First-principles data

Mg2Zn4Ga3 in P-1 by DFT (r2SCAN) -> nearest-neighbour Zn–Ga distance 2.51 Å, smallest zinc–zinc separation d_min 2.60 Å, nearest-neighbour Mg–Zn distance 2.81 Å
Rb2GaTiCl6 in C2/m by r2SCAN+U+rVV10 -> nearest-neighbour Ti–Cl distance 2.42 Å, nearest-neighbour Ga–Cl distance 2.83 Å, nearest-neighbour Rb–Cl distance 3.33 Å